First-principles data

Within r2SCAN on r2SCAN+rVV10 geometries, the (010) 180° domain wall in orthorhombic Pca21 Hf₀.₅₀₀Zr₀.₅₀₀O₂ (wall without reversal of the tetragonal pattern, polar layer facing polar layer, one random supercell of 216 sites) (remark: not checked against measurements) is found to have a wall energy of 344 mJ/m² and a mean barrier for the wall to move one step, held flat (with oxygen staying in its cation tetrahedron) of 45 mJ/m².
the 180° domain boundary on (112̄0) in wurtzite SiC (a-plane (armchair) inversion domain boundary, +4% basal-plane biaxial strain) was studied in r2SCAN (remark: not checked against measurements), where its wall energy equals 428.3 mJ/m², its barrier for the whole wall to move one step equals 505.3 mJ/m² and its change in polarization across the wall equals 353.0 μC/cm².
Within HSE06 on r2SCAN+rVV10 geometries, the 180° domain boundary on (314̄0) in wurtzite LiI (an IDB* broken by a kink at every 3.5 cells, which steps forward by shifting these kinks along, with both directions across the polar axis strained by +3%) (remark: not checked against measurements) is found to have a wall energy of 16.7 mJ/m² and a barrier for the whole wall to move one step of 9.9 mJ/m².
the head-to-tail 90° domain wall on the (101) plane in Pca21 Hf₀.₅Zr₀.₅O₂ (a twin that exchanges a and c, by the operation (c,b,a), cations ordered in planes that alternate along b) was studied in r2SCAN (remark: not checked against measurements), where its wall energy equals 367.3 mJ/m², its barrier for the whole wall to move one step (with oxygen staying in its cation tetrahedron) equals 138.4 mJ/m² and its change in polarization across the wall (with oxygen staying in its cation tetrahedron) equals 72.2 μC/cm².
Within HSE06 on r2SCAN+rVV10 geometries, the 180° domain boundary on (213̄0) in wurtzite AlP (IDB* with kinks 2.5 u.c. apart, migration step = shift of the existing kinks) (remark: not checked against measurements) is found to have a wall energy of 230.3 mJ/m² and a barrier for the whole wall to move one step of 164.7 mJ/m².
Within r2SCAN+rVV10, the 180° domain wall on (21-30) in wurtzite MgTe (an IDB* with a kink every 2½ cells, whose step moves those kinks) (remark: not checked against measurements) is found to have a wall energy of 83.9 mJ/m², a barrier for the whole wall to move one step of 56.0 mJ/m², a field that removes the barrier for the whole wall to move at 0 K of 16 MV/cm and a change in polarization across the wall of 87.7 μC/cm².
the 180° domain wall on (10-10) in wurtzite Al0.250Ga0.750N (the zigzag inversion boundary IDB*, one random arrangement of 216 sites) was studied in HSE06 on r2SCAN+rVV10 geometries (remark: not checked against measurements), where its wall energy equals 311 mJ/m² and its mean barrier for the wall to move one step, held flat equals 568 mJ/m².
the 180° domain boundary on (101̄0) in wurtzite Al₀.₆₆₇Ca₀.₁₆₇Si₀.₁₆₇N (IDB* zigzag inversion boundary, a single random decoration of 216 lattice sites) was studied in r2SCAN on r2SCAN+rVV10 geometries (remark: not checked against measurements; a lower form on the path isn't counted), where its wall energy equals 150 mJ/m² and its mean barrier for the wall to move one step, held flat equals 506 mJ/m².